Computed values

Q: What does r2SCAN+rVV10 give for the reaction O-Y(MeCp)2* + H2O → O-Y(MeCp)(OH)* + MeCpH (co-reactant's ligand exchange; following O-H* + Y(MeCp)3 → O-Y(MeCp)2* + MeCpH; the grafted Y is bonded to one O and one OH of the surface) on (101) surface of α-cristobalite SiO$_2$ with 4.9 Q³ silanols per nm² (1.63 nm² cell) (remark: not checked against measurements; includes a rearrangement of the surface)?
A: The adsorption energy E$_{ads}$ of the reactant (negative = exothermic) is -1.02 eV.

Task: estimate the r2SCAN+rVV10 result for a single H$_2$ molecule on ideal (defect-free) free-standing 1H-WSe$_2$ monolayer (in its physisorption well).
Answer: center-of-mass distance from the midplane of the sheet 5.04 Å, tilt of the molecule's axis away from the membrane normal 51 degrees, net charge of the molecule from Bader analysis 0.00 e, minimum H(molecule)–Se(membrane) separation 3.47 Å, r(H-H) of the molecule 0.744 Å and maximum atomic displacement in the sheet 0.00 Å